α-cristobalite SiO₂(101) terminated by 4.9 non-geminal single silanol groups per nm², reaction O-Sn(NMe2)3* + H → O-Sn(NMe2)2* + HNMe2 (ligand's removal by a hydrogen atom; following O-H* + Sn(NMe2)4 → O-Sn(NMe2)3* + HNMe2; the grafted Sn is bonded to one O of the surface), slab model with a 1.63 nm² lateral cell
functional: rev-vdW-DF2//r2SCAN+rVV10
remark: not checked against measurements; a barrierless path may exist; a lower path may exist
TS energy vs. separated reactants: -0.26 eV
barrier for the back reaction of the adsorbed products: 2.63 eV

gas-phase dissociation ZrCl3(OPh)⁻ → ZrCl3 + OPh⁻
functional: ωB97M-V//ωB97X-D3(BJ)
remark: not checked against measurements
dissociation energy at 0 K: 3.36 eV

diamond cubic silicon (Fd3̄m, #227), Pd_Si, most stable geometry for each charge state
functional: HSE06
V_rel (q = +2, E_F = VBM): -0.3 Å3
relaxation volume (charge state +2, electron reservoir at the CBM): -6.0 Å3
dE_f/dε_∥ ((001) biaxial strain, tension positive, charge state +2, E_F = E_VBM): 2 meV/%
strain derivative of the defect formation energy under uniaxial tension along [110], charge state +2, Fermi level at the VBM: 1 meV/%

Ir(111) with 1.0 F per nm² on its terrace, etch step *Ir + *F → IrF(g) (the Ir is an adatom, and takes F from the terrace), 1.02 nm² cell
functional: transition-state theory on rev-vdW-DF2//r2SCAN+rVV10
remark: not checked against measurements; another form of the site takes a further ligand with no barrier; its electronic state is in doubt; the products lie above the transition state; the saddle may be that of another motion
log10 of the first-order rate constant k (s⁻¹) for crossing the barrier at 25 °C: 7.7
log10 of the first-order rate constant k (s⁻¹) for crossing the barrier at 250 °C: 9.8
log10 of the first-order rate constant k (s⁻¹) for crossing the barrier at 600 °C: 10.9

nickel monoaluminide (Pm3̄m, #221), freestanding 0.61-nm-thick (110)-oriented thin film, slab of 3 atomic layers, ordered H adlayer (8.6 atoms/nm²) on the top surface, 300 K, transport along [001]
functional: PBEsol on rescaled r2SCAN geometries
remark: not checked against measurements
Sharvin conductance per unit width with E_F shifted by -0.2 eV: 8.81 G₀/nm
Sharvin conductance per unit width with E_F shifted by -0.1 eV: 8.36 G₀/nm
Sharvin conductance per unit width with E_F shifted by +0.1 eV: 6.97 G₀/nm
Sharvin conductance per unit width with E_F shifted by +0.2 eV: 6.70 G₀/nm

elementary step CH₃CHCH₂* + * → CH₃CHCH* + H* on NbSi₂(101̄2) with Si termination
functional: optB88-vdW//rev-vdW-DF2
remark: not checked against measurements
ΔE_r (each adsorbed species calculated separately): -0.26 eV

gaseous Ru(EtCp)Et(CO)2, name: dicarbonyl(ethyl)(ethylcyclopentadienyl)ruthenium
functional: ωB97M-V//ωB97X-D3(BJ)
Ru 4d character of the orbital vacated on vertical ionization: 43 %
C 2p character of the orbital vacated on vertical ionization: 41 %
O 2p character of the orbital vacated on vertical ionization: 10 %
RMS radius of the orbital vacated by vertical ionization: 2.0 angstrom

gas-phase reaction GeMe2Cl2 → GeMe2Cl + Cl
functional: a collision-limit estimate on PBE0-D3(BJ)
remark: not checked against measurements
log10(k∞,max/s⁻¹) at 200 °C: -28.1
log10(k∞,max/s⁻¹) at 300 °C: -20.2
log10(k∞,max/s⁻¹) at 400 °C: -14.6